DD-RSH-CAM run on Al4AsSb3 (space group #215), Co substituting for Al (Co_Al), an ordered alloy finished: d_min(Co–As), q = 0 = 2.50 Å, off-center distance of the Co dopant, charge state 0 = 0.10 Å, d_min(Co–As), q = -1 = 2.50 Å, off-center distance of the Co dopant, charge state -1 = 0.05 Å